RPBE on r2SCAN+rVV10 geometries predicts that an orthorhombic (Pca2_1) Hf₀.₅Zr₀.₅O₂(001) ferroelectric capacitor with Ta-terminated TaN(111) electrodes at zero bias (8 cation monolayers, ordered alloy, rock-salt TaN coherently strained to the film, ideal abrupt single-domain model, polarization with respect to cubic fluorite (Fm-3m), O-deficient top interface with 1/2 O missing per outermost cation, P toward the top interface) (remark: not checked against measurements; an electrode reconstructed) has a through-thickness electric field in the film (positive along P, negative against it) of -1.9 MV/cm.

binary-encounter-Bethe (BEB) theory on G0W0 levels//ωB97X-D3(BJ) gives gaseous WCp(CO)2 (name: dicarbonyl(cyclopentadienyl)tungsten) (remark: not checked against measurements; a ground state's spin is unsure) a total electron-impact ionization cross section Q_ion(8 eV) of 0.186 Å², a total electron-impact ionization cross section Q_ion(10 eV) of 1.25 Å², a total electron-impact ionization cross section Q_ion(12 eV) of 2.74 Å², a total electron-impact ionization cross section Q_ion(15 eV) of 4.98 Å², a total electron-impact ionization cross section Q_ion(20 eV) of 9.91 Å² and a total electron-impact ionization cross section Q_ion(30 eV) of 17.0 Å².

r2SCAN on HSE06 geometries predicts that gallium substituting for aluminum adjacent to calcium substituting for aluminum in wurtzite AlN (P6₃mc) (charge +1, spin 1, about C1 symmetry, nucleus: N with 2 Al at 1.90 to 1.93 Å, 1 Ga at 1.95 Å and 1 Ca at 2.22 Å, with the most spin) has a CQ(¹⁴N) of 4.32 MHz and a Voronoi spin population of the atom of 0.694 electrons.

r2SCAN on r2SCAN+rVV10 geometries predicts that intact adsorbed MeOH on HfO₂(001) (monoclinic, aminated, 3.8 bridging NH₂ + 3.8 bridging OH per nm²) (adsorbate coverage of 0.95 per nm²) (remark: the surface is metastable, as it has a lower form) has an adsorbate-induced vacuum level shift relative to the adsorbate-free surface of -0.51 eV.

ωB97M-V/SMD//B3LYP-D4 with 12 explicit outer waters and a learned potential's vibrations predicts that the aqueous conversion of [Sc(C6H4O2)(H2O)4]⁺ (octahedral, singlet, ligand bound by 2 phenolic O) to [Sc(C6H4O2)(H2O)5]⁺ (pentagonal bipyramidal, singlet, ligand bound by 2 phenolic O) (balanced by liquid water; ligand, in any protonation state: catecholate) (remark: not checked against measurements; unsure by about 10 kJ/mol) has a standard Gibbs energy change at 25 °C of 10.0 kJ mol⁻¹.

PBEsol on rescaled r2SCAN geometries gives a freestanding [100]-oriented nanowire, 1.02 nm in diameter, of TiSi (titanium silicide) (Pnma) (36 atoms per unit cell, composition Ti₁₈Si₁₈, T = 300 K, transport along the wire axis) (remark: not checked against measurements; functionals differ widely on its moments) a conductance in the ballistic limit of 1.62 G₀, an area-normalized ballistic conductance of 0.156 ×10¹⁵ S/m², a (G_bal/A)/(G_bal/A)_bulk of 0.614 and a relative conductivity σ/σ_bulk (constant-τ approximation, same τ for both) of 0.159.

scalar-relativistic PBE0 predicts that an isolated neutral Os–Ir atom pair (lowest-energy state found, with respect to the isolated atoms) (remark: not checked against measurements; lacks spin-orbit coupling, which matters here) has an interaction energy at a separation of 1.1 Å of 180.5 eV, an interaction energy at a separation of 1.2 Å of 108.2 eV, an interaction energy at a separation of 1.3 Å of 63.70 eV, an interaction energy at a separation of 1.4 Å of 36.36 eV, an interaction energy at a separation of 1.5 Å of 19.66 eV and an interaction energy at a separation of 1.6 Å of 9.558 eV.

r2SCAN+rVV10 predicts that the ligand transfer F* + SiCl(CH3)3 → Cl* + SiF(CH3)3, which hands Cl to a top Zr atom (originally bonded to 5 F and 3 O) on fluorine-terminated m-ZrO₂(1̄11) with a F surface density of 18.0 nm⁻² (periodic surface cell, 1.33 nm² in area) (remark: other bonds change too; the product has a lower form; the starting site has a lower form; the surface is metastable, as it has a lower form) has a zero-point energy correction to the reaction energy, from separated reactants to separated products of 0.00 eV.

vdW-DF2 predicts that N₂H₄/Cu(100), clean surface (0.99 intact molecules per nm²) has a shortest N-Cu bond length between adsorbate and surface of 2.25 Å.

HSE06 + one-dimensional multiphonon theory gives scandium substituting for gallium adjacent to lithium substituting for gallium in wurtzite GaN (P6₃mc) (net magnetization 1 μB (q = -1), 0 μB (q = -2)) (remark: other routes probably dominate; depends on where the coupling is taken; such values missed their lab check badly, and real capture can be far faster) a direct MPE electron capture cross section at 300 K (initial charge -1) of 1.3e-23 cm², a direct MPE electron capture cross section at 450 K (initial charge -1) of 1.6e-22 cm², a Cn (300 K, direct multiphonon capture, defect charge q = -1 before capture) of 3.5e-16 cm³/s and an Ea of the electron capture cross section around 300 K, defect initially in charge state -1 of 0.15 eV.

r2SCAN+rVV10 predicts that a surface Si atom (bonded to H, Si and 4 Ti, and to Al of the adsorbate; 0.1 Å above the adsorbate-free surface's top heavy atom) beside reacted AlHMe2 (split into C2H6Al (on Si and Ti) and H (on Si and Ti)) on clean (001) face of TiSi₂ in the C54 structure (adsorbate coverage of 0.64 per nm²) (remark: the thin slab distorts; the surface is metastable, as it has a lower form; other products may be lower) has a Si–H bond length of 1.67 Å, a silicon–silicon bond length of 2.52 Å, a shortest Si–Ti bond length of 2.56 Å, a longest Si-Ti bond distance of 2.96 Å and a bond length between surface Si and adsorbate Al of 2.47 Å.

TASK gives an O vacancy near the a-Al₂O₃/ZnO(112̄0) interface (layer: amorphous Al₂O₃, distance from interface 1: 5.3 Å, bonded atoms: 3 Al) (remark: one site in one model; a metastable level in HSE06; not converged with the cell's size; the same calculation in HSE06 missed its lab check) a +1/0 trap level above the ZnO valence band edge of 1.95 eV.